{"formula": "CdMn₃S₄", "sg": "I-42m", "xc": "r2SCAN", "magnetisation with spins free to turn [T]": 0.02, "net moment per magnetic atom with spins free to turn [μB]": 0.12}